Calculated properties

## F4La2S2Sr (I4/mmm), biaxially strained by +1% in the (001) plane
HSE results
remark: without LO-TO splitting
highest phonon wavenumber at q = 0 (without LO–TO splitting): 374 cm⁻¹

## V2MoFe (Fm-3m), on the lattice of V2CrFe
GGA-PBEsol results
remark: without LO-TO splitting
highest phonon wavenumber at q = 0 (without LO–TO splitting): 306 cm⁻¹